Computed values

amorphous ternary oxide containing gallium and zinc in a mole ratio of 1 to 2, hydroxyl's O at interstitial H (charge +1) | HSE06 ΔSCF on r²SCAN geometries (remark: a learned potential made the glass; most sites include a lasting rearrangement of the glass) | O 1s binding energy shift scatter (1σ, 8 sites) 0.58 eV
the aqueous equilibrium [TaO(OH)4(H2O)]⁻ + C6H8O7 ⇌ [Ta(C6H5O7)(OH)3]⁻ + 3 H2O, ligand, in any protonation state: citrate | LC-ωPBE-D3(BJ)/SMD//B3LYP-D4 with no outer waters (remark: not checked against measurements, and ωB97M-V/SMD's mean absolute error on binding constants is 8.1 log units) | log10(K_eq) at T = 25 °C 22.7
amorphous phase of In-Ga-Zn-O with 2:1:3 cation stoichiometry, O atom (bonded to 3 In and 1 Zn at 2.09 to 2.26 Å), sample 2, generated by quenching, no defect introduced | DFT-r2SCAN (remark: such values missed their lab check; a learned potential made the glass) | ¹⁷O C_Q 3.59 MHz | asymmetry parameter η of the electric field gradient tensor 0.32
F-43m SiGe host with lead incorporated at 3.12% of the germanium lattice positions (7.3×10²⁰ cm⁻³), periodically doped ordered alloy, neutral impurities, r2SCAN cell parameters from before doping, excluding SOC | TASK on r²SCAN geometries (remark: not checked against measurements) | energy of the L valley above the CBM (undoped) 0.541 eV | doping-induced shift of the L valley relative to the conduction band edge 0.009 eV
Sn(tBu)(NMe2)3 adsorbed on hydroxylated α-Al2O3(0001), with 15.3 bridging OH per nm², coverage 0.73 per nm², intact | rev-vdW-DF2//r²SCAN+rVV10 (remark: not checked against measurements) | E_ads (negative for stable adsorption) -0.94 eV
B4 zinc monoxide, substitutional C impurity at the Zn site, q = +2, C relaxed off-site, no electron–phonon scattering, defect density 1e20 cm⁻³ | r²SCAN + T-matrix and Boltzmann transport (remark: this method missed its lab check on dopants that give free carriers; the defect's scattering is probably a little low; the longest shear waves are probably too slow; rough, as an atom is too loosely held to be harmonic) | mean defect-induced phonon scattering rate at 0.5 THz 0.47 ns⁻¹ | mean defect-induced phonon scattering rate at 1 THz 16 ns⁻¹
Si-terminated PtSi(011) surface with adsorbed Cl atoms (lattice axes b < a < c), A = 1.58 nm² | rev-vdW-DF2 (remark: not checked against measurements) | mean reaction energy per adsorbate for forming the adlayer from Cl2(g), at 0.6 nm⁻² -2.40 eV | mean reaction energy per adsorbate for forming the adlayer from Cl2(g), at 2.5 nm⁻² -2.43 eV | mean reaction energy per adsorbate for forming the adlayer from Cl2(g), at 3.8 nm⁻² -2.43 eV | mean reaction energy per adsorbate for forming the adlayer from Cl2(g), at 5.1 nm⁻² -2.43 eV | mean reaction energy per adsorbate for forming the adlayer from Cl2(g), at 5.7 nm⁻² -2.27 eV | mean reaction energy per adsorbate for forming the adlayer from Cl2(g), at 6.3 nm⁻² -2.15 eV
O3 adsorbed on Ge(100)-(2×1), with one H on each dimer atom, coverage 0.78 per nm², intact | r²SCAN+rVV10 (remark: at best metastable, as a reacted form is lower in r2SCAN+rVV10; a bond of the surface opens) | surface preparation energy (distortion to the adsorption geometry) 1.59 eV | adsorbate deformation energy 1.84 eV | interaction energy (E_int) of the distorted fragments, adsorbate and surface -5.52 eV | E_ads,nl (nonlocal dispersion part of the adsorption energy) -0.16 eV | ΔZPE of adsorption 0.03 eV | highest harmonic ν̃ of the adsorbate 904 cm^-1
underdense amorphous InGaZnO4 of density 5.53 g/cm³, O atom (bonded to 2 In and 1 Ga; 2.76 Å from the defect) at an O vacancy holding two H (charge 0; as two H on metals; the missing O was bonded to 3 In and 1 Ga; nearest metals Ga at 1.9 Å, In at 2.3 Å, In at 2.4 Å, In at 2.8 Å and In at 3.6 Å) | LAK on r²SCAN geometries (remark: such values missed their lab check; a learned potential made the glass; includes a lasting rearrangement of the glass; the sign means little, as η is near 1) | ¹⁷O C_Q 3.93 MHz
Mo(110)-(2×1) with 0.5 ML of O in threefold hollow sites, C atom (in CH3; bonded to 3 H, and to 3 Mo of the surface) of reacted HfCp2Me2 (split into C11H13Hf (on O) and CH3 (on Mo)), surface coverage 0.89 nm⁻² | r²SCAN+rVV10 (remark: other products may be lower) | smallest bond length d(C–H) 1.10 Å | largest bonded C–H distance 1.11 Å | shortest C–Mo bond length to the surface 2.30 Å | length of the longest bond from carbon to surface molybdenum 2.62 Å | height h above the top non-H atom of the adsorbate-free slab 0.7 Å
aqueous cleavage of the Si-N bond of Si(SiH3)(NH2)2-NHSiH3 (a cluster model of silicon-rich nitride) by water (helped by H3PO4), 3 added explicit waters, c(etchant) = 1 mol/L, along the associative path | LC-ωPBE-D3(BJ)/SMD//B3LYP-D4 (remark: this method missed its lab check; in ωB97M-V/SMD it lies below a neighboring minimum, so is no barrier from that side) | G(TS4) − G(separated reactants) for H transfer at 25 °C -35.0 kJ/mol
pseudomorphic Pt film on the bare ZrN(100) surface | r²SCAN+rVV10 (remark: this method missed its lab check on wetting) | layer-resolved formation energy per atom, ML 3, relative to unstrained bulk metal -0.01 eV
gas-phase dissociative ionization e⁻ + InMe2(NH3) → InMe(NH3) + CH3⁺ + 2 e⁻ | r²SCAN-D4//ωB97X-D3(BJ) (remark: not checked against measurements) | thermodynamic energy threshold E_thr at 0 K 11.38 eV
amorphous ternary oxide containing indium and gallium in a mole ratio of 1 to 1, In atom (bonded to 7 O; to 6 O without the defect; 3.94 Å from the defect) at an O vacancy (charge 0; the missing O was bonded to 3 In and 1 Ga; nearest metals Ga at 1.7 Å, In at 2.0 Å, In at 2.5 Å, In at 2.7 Å and In at 3.2 Å) | DFT-r2SCAN (remark: such values missed their lab check, which had only other elements; a learned potential made the glass; it may ionize in a larger cell) | ¹¹⁵In NQCC (C_Q) -208 MHz | asymmetry parameter η of the electric field gradient tensor 0.62
gas-phase dissociative electron attachment e⁻ + HfCl2(OMe) → HfCl2⁻ + OCH3 | CCSD(T)//ωB97X-D3(BJ) (remark: not checked against measurements) | thermodynamic energy threshold E_thr at 0 K 3.93 eV
bare Ru(0001), reaction Ru(C6H6)(chd) → C12H13Ru* + H* (by C-H scission; Ru(C6H6)(chd) = (benzene)(1,3-cyclohexadiene)ruthenium) at a full inhibitor layer of butanethiol (bound by BuSH → C4H9S* + ½ H2; 5.7 per nm²), less one molecule per cell,, 1.57 nm² cell, gas at 10 Pa | transition-state theory on r²SCAN+rVV10 (remark: not checked against measurements; an unconfirmed saddle; with estimated vibrations) | Arrhenius activation energy for reaction from the adsorbed state (250 °C) 1.20 eV | log10 of the forward prefactor in s⁻¹ at 250 °C, with the adsorbed state as the initial state 12.9 | log10[k(250 °C)/s⁻¹] for the adsorbed precursor state reacting 1.3 | log10 of the back-reaction rate constant in s⁻¹ at 250 °C 5.5 | log10 of the reactive sticking coefficient at 250 °C -11.4
(101) surface of α-cristobalite SiO2 with a single-silanol density of 4.9 nm⁻², C atom (in C6H15O3Si; bonded to 2 H, O and C; one of 3 alike) of the adsorbed product of the step O-H* + Si(OEt)4 → O-Si(OEt)3* + EtOH, surface coverage 0.61 nm⁻² | r²SCAN on r²SCAN+rVV10 geometries (remark: the product may have lower forms) | Bader effective charge of carbon in the ground state 0.51 e | q_Bader(C) with the core hole (hole charge included) -0.53 e | Bader electron gain ΔN of the adsorbate in response to core ionization (overestimates the transferred charge) 0.06 | range (max − min) of C 1s shifts over like atoms in the initial-state approximation 0.12 eV
splitting of chemisorbed CH3CHCHC into adsorbed CH2CHCHC and a hydrogen adatom on Si-terminated C54-type TiSi2(111) | harmonic transition-state theory on rev-vdW-DF2 (remark: this method missed its lab check on barriers; the surface itself rearranges) | log₁₀ of the forward rate constant k_f (s⁻¹) at 200 °C 1.1 | log₁₀ of the forward rate constant k_f (s⁻¹) at 300 °C 3.2 | log₁₀ of the forward rate constant k_f (s⁻¹) at 400 °C 4.6 | log10(k_rev/s⁻¹) at 300 °C, per site at unit coverages 4.1
reaction of adsorbed SiN(CH3)2 with adsorbed H to give adsorbed HN(CH3)2 and adsorbed Si on the (111) surface of NiSi terminated by both Ni and Si | harmonic transition-state theory on rev-vdW-DF2 (remark: this method missed its lab check on barriers; the saddle is only one stage's, and another may be higher; a much lower path may exist; DFT didn't follow the whole path) | log10 of the forward reaction rate per site in s⁻¹ at unit coverages and 200 °C -4.8 | log10 of the forward reaction rate per site in s⁻¹ at unit coverages and 300 °C -1.5 | log10 of the forward reaction rate per site in s⁻¹ at unit coverages and 400 °C 0.8 | log10(k_rev/s⁻¹) at 300 °C, per site at unit coverages -1.2
Si at the Σ3(112)[1-10] symmetric tilt GB in fcc Rh, solute concentration per unit boundary area: 1.41 nm⁻² | DFT-r2SCAN (remark: this method missed its lab check) | segregation energy at the most stable site, relative to the most stable site in bulk Rh (negative = bound) -0.41 eV
conversion of ZnCl* + H* to Zn* + HCl* over the copper (111) surface | r²SCAN+rVV10//rev-vdW-DF2 (remark: this method puts whole depositions too far uphill) | reaction energy for separately adsorbed reactants and products 1.62 eV
BN (F-43m), Al on B's site | DD-RSH-CAM | nearest-neighbor Al-N distance (charge state 0) 1.75 Å | Al displacement from the ideal lattice site, charge state 0 0.00 Å
wolfram (W) (#229), substitutional Pb impurity | RPBE + defect scattering theory (remark: spin-orbit coupling would change it) | residual resistivity per atomic percent in the dilute limit 9.66 μΩ cm per at.%
rhodium aluminide (RhAl) (#221), isolated 1.05 nm thick (110) slab, thickness: 5 atomic layers, top-side adsorbate: ordered H at 8 atoms/nm², temperature: 300 K, transport direction: [001] | PBEsol on rescaled r²SCAN geometries (remark: not checked against measurements) | Sharvin conductance per unit width 7.49 G₀/nm | Sharvin conductance per unit area 0.552 ×10¹⁵ S/m² | area-normalized ballistic conductance relative to bulk 1.15 | electrical conductivity normalized to the bulk value for the same constant relaxation time 1.04 | G_bal/G_bal,clean along the same crystal direction 0.820